First-principles data

Compound, Case, Functional, Remark, "Work of separation for cleavage within the RuAl, with its interfacial layer left attached [J m-2]"
coincidence interface of RuAl(110) with Si-terminated 3C-SiC(111), "periodic interface cell with 13:20 surface cells, 16.1° between the lattices, SiC strain 0.8% × -1.3%", r2SCAN+rVV10, not checked against measurements; an idealized interface, 4.72